Simulation summary

formula, case, method, remark, Bader atomic charge q(W) in the electronic ground state [e], Bader charge of W with the core hole (hole charge included) [e]
O(2×1)/W(110) with threefold-hollow adsorption at θ_O = 0.5, "surface W atom (bonded to 2 O and 10 W, and to C of the adsorbate; 1.1 Å below the adsorbate-free surface's top heavy atom) beside the adsorbed product of the step AlMe3 → AlMe2* + Me*, coverage 0.88 per nm²", r2SCAN on r2SCAN+rVV10 geometries, the product may have lower forms, 0.76, 0.20